r²SCAN with HSE06 band edges run on calcium ferrite-type Al2MgO4, Li atom occupying a Mg lattice site (Li(Mg)) (remark: further charges may be stable) finished: (−/0) defect level above the top of the valence band = 1.36 eV, (−/0) defect level below the bottom of the conduction band = 5.77 eV
r²SCAN+rVV10 with HSE06 band edges run on 2H-WS2 in P63/mmc, hexagonal, antisite S on the W sublattice (S(W)) finished: (−/0) defect level above the top of the valence band = 0.86 eV, (−/0) defect level below the bottom of the conduction band = 0.80 eV, (2−/−) defect level above the top of the valence band = 1.56 eV, (2−/−) defect level below the bottom of the conduction band = 0.10 eV
r²SCAN with HSE06 band edges run on paratellurite (TeO2), O monovacancy (V(O)) (remark: further charges may be stable) finished: (0/2+) defect level above the top of the valence band = 1.86 eV, (0/2+) defect level below the bottom of the conduction band = 2.29 eV
r²SCAN with HSE06 band edges run on β-Si3N4 in P63/m, N on Si's site finished: (3−/2−) defect level above the top of the valence band = 3.93 eV, (3−/2−) defect level below the bottom of the conduction band = 1.84 eV